DFT results

According to transition-state theory on r²SCAN+rVV10, one HCl molecule in amorphous SiO₂ with one OH group per six Si atoms (Si₃₆O₇₅H₆ model) (passing through a ring of 7 Si and 7 O at one periodic cell's bottleneck, centred 2 Å from the nearest atom of the undisturbed structure, closest contact 1.82 Å between H of the gas and O of the glass) (remark: not checked against measurements; the glass is a bond-switching model; may hold only below about 10^5 Pa; a lower path may be missing; uncertain by an order of magnitude or more; a real film may be far more permeable) has a log10 of the permeability in mol/(m s Pa) (that cell's, dilute gas, 25 °C) of -41.0.
According to harmonic transition-state theory on RPBE//rev-vdW-DF2, AlI₂(a) → AlI(a) + I(a) on the Al-terminated (110) face of Al₃Ti has a log10 of the forward rate constant in s⁻¹ (200 °C) of 10.0, a log10 of the forward rate constant in s⁻¹ (300 °C) of 10.4, a log10 of the forward rate constant in s⁻¹ (400 °C) of 10.7 and a log10 of the backward rate constant in s⁻¹ (300 °C, per site at unit coverages) of 11.9.
At the r²SCAN level, interstitial O in amorphous In-Ga-Zn oxide (In:Ga:Zn = 2:1:2) (at a site where it rests at charge 0 as a peroxide ion, with O bonded to Zn at 1.95 Å, In at 2.14 Å, and O bonded to In at 2.17 Å, In at 2.34 Å, Fermi level at the conduction band minimum, against ½O2) (remark: a learned potential made the glass; not checked against measurements, and a related check on crystals missed; a single hole may be bound too weakly; one site in one model) shows a formation energy (charge -1) of 0.62 eV.
At the rev-vdW-DF2 level, MoBr₂ on Mo(110) (remark: this method missed its lab check) shows a formation energy (against Mo(s), HBr(g) and H2(g)) of -3.22 eV.
According to HSE06-D3(BJ)//r²SCAN+rVV10, the reaction N-H* + Ru(cymene)(chd) → N-Ru(cymene)(chd·H)* (Ru(cymene)(chd) = (1,3-cyclohexadiene)(p-cymene)ruthenium) on amorphous Si3N4 with 4.3 NH2 and 4.3 NH per nm² (1.16 nm² cell) (remark: not checked against measurements; its edge-sharing tetrahedra may be unusually reactive; one patch of a glass that a learned potential made; the slab has a lower form) has a reaction energy (from the separated reactants to the adsorbed products) of -0.24 eV.
According to HSE, the polar o-phase of ZrO₂ (Pca2_1) with Ge substituting 6.25% of the cations and 3.12% of the O sites left vacant without charge compensation (σ = 0, single SQS configuration, Zr₃₀Ge₂O₆₂) (remark: not checked against measurements) has a Hill bulk modulus of 175 GPa and a Hill shear modulus of 93 GPa.
At the binary-encounter-Bethe (BEB) theory on Hartree-Fock orbitals with an ωB97M-V threshold level, gaseous Re(NH2) (name: amidorhenium) (remark: not checked against measurements; Hartree-Fock's electronic state may differ from DFT's) shows a peak total electron-impact ionization cross section of 8.32 Å² and an electron energy at the peak of the ionization cross section of 66 eV.
At the rev-vdW-DF2 level, an ordered monolayer of the carboxylic acid C7H6O2 (R-COOH → RCOO* + H*, R = phenyl, H* on a surface anion) on bare anatase TiO2(101) (2.58 molecules per nm², 1 per cell) (remark: this kind of calculation missed its lab check; such changes were mostly too negative) shows a change in work function on coating (the step in the vacuum level, with no band bending) of -1.47 eV.
According to r²SCAN+rVV10//rev-vdW-DF2, the reaction SiI* → I* + Si* on Si-terminated C49-TiSi2(021) (axes a < c < b) (remark: the same calculation in rev-vdW-DF2 missed its lab check; the barrier may be too low, as DFT didn't follow the whole path) has an activation barrier from the adsorbed reactant of 0.48 eV.
At the HSE06 on r²SCAN geometries level, an O atom (bonded to 1 In and 3 Zn; 3.08 Å from the defect) at an O vacancy (charge +2; the missing O was bonded to 1 In and 3 Zn; nearest metals Zn at 1.9 Å, In at 2.1 Å, Zn at 2.2 Å, Zn at 3.1 Å and Zn at 3.2 Å) in amorphous In-Zn-O with In:Zn = 1:1 (remark: such values missed their lab check; a learned potential made the glass; the sign means little, as η is near 1) shows a quadrupole coupling C_Q of ¹⁷O of 1.27 MHz.
At the CCSD(T)//ωB97X-D3(BJ) level, the gas-phase dissociative ionization e⁻ + RuOCl4 → RuOCl3⁺ + Cl + 2 e⁻ (remark: not checked against measurements; some of this molecule's thresholds have a large triples correction) shows a thermochemical threshold energy at 0 K of 11.40 eV.
At the rev-vdW-DF2//r²SCAN+rVV10 level, HfCl4 adsorbed on a full inhibitor layer of 2,2,6,6-tetramethyl-3,5-heptanedione (enol) (bound by Hthd + OH* → C11H19O2* + H2O; 1.4 per nm²), less one molecule per cell, on amorphous SiO2 with 4.1 OH per nm² (1.45 nm² cell) (remark: not checked against measurements; one patch of a glass that a learned potential made; the slab has a lower form) shows a molecular adsorption energy (negative if bound) of -1.19 eV.
According to transition-state theory on optB88-vdW//r²SCAN+rVV10, the reaction Hf(NMe2)4 → HfC8H24N4(H)* (in which the surface's O-H bond parts, with what it took from the surface in brackets; Hf(NMe2)4 = tetrakis(dimethylamido)hafnium) at a full inhibitor layer of 2,2,6,6-tetramethyl-3,5-heptanedione (enol) (bound by Hthd + OH* → C11H19O2* + H2O; 1.7 per nm²) on amorphous HfO₂ with 6.7×10¹⁴ OH/cm² (1.19 nm² supercell, gas pressure 10 Pa) (remark: not checked against measurements; one patch of a glass that a learned potential made; with estimated vibrations) has a Arrhenius activation energy of the reaction from the adsorbed state (250 °C) of 1.59 eV, a log10 of the rate constant of the reaction from the adsorbed state in s⁻¹ (250 °C) of -5.3, a log10 of the reverse rate constant in s⁻¹ (250 °C) of 1.8 and a log10 of the forward rate per site in s⁻¹, ignoring the reverse reaction (250 °C) of -12.6.
According to r²SCAN, the vacancy-mediated jump of one Mg solute atom into an adjacent vacant Ru site in ruthenium metal (Ru) (space group P6₃/mmc) (migration path of 2.64 Å, initial-to-final site vector (0.33, 0.67, 0.5) in crystal coordinates) (remark: not checked against measurements) has an energy barrier of 0.70 eV.
At the optB88-vdW//r²SCAN+rVV10 level, the reaction HfCl4 → HfCl3* + Cl* at a full inhibitor layer of butanethiol (bound by BuSH → C4H9S* + ½ H2; 6.1 per nm²), less one molecule per cell, on Co(0001) (clean surface) (1.47 nm² supercell) (remark: not checked against measurements; from a constrained structure, not a true saddle; the top may be a constrained point on the way into the layer) shows a transition-state energy (relative to the separated reactants) of 0.46 eV and a shift of the transition-state energy by the inhibitor (inhibited less uninhibited surface, each at its best site) of 2.21 eV.
At the harmonic transition-state theory on RPBE//rev-vdW-DF2 level, the reaction CpH* → (Cp)* + H* on Mo/N-terminated β-Mo2N(001) shows a log10 of the forward rate constant in s⁻¹ (200 °C) of 1.4, a log10 of the forward rate constant in s⁻¹ (300 °C) of 3.6, a log10 of the forward rate constant in s⁻¹ (400 °C) of 5.2, a log10 of the backward rate constant in s⁻¹ (300 °C, per site at unit coverages) of 3.6 and a log10 of the reaction probability per collision from the gas (300 °C) of -4.7.